DFT results

[HSE] InAl3P4 (space group P-43m), interstitial Ti, an ordered alloy: shortest Ti–P bond length, q = +4 = 2.33 Å, shortest Ti–P bond length, q = +3 = 2.35 Å, shortest Ti–Al bond length, q = +2 = 2.64 Å, shortest Ti–Al bond length, q = +1 = 2.60 Å